Computed values

Ni13Ta5Se2 (space group Immm), spin polarization neglected | r2SCAN+rVV10 | formation energy: -0.37 eV per atom